Compound; Space group; Functional; Result
tetragonal Ba2Zn; I4/mmm, No. 139; r²SCAN+rVV10; closest Ba–Zn contact distance 3.47 Å
hexagonal AgRbSe; P6_3/mmc, No. 194; r²SCAN+rVV10; "closest Ag–Se contact distance 2.62 Å; closest Rb–Ag contact distance 3.57 Å"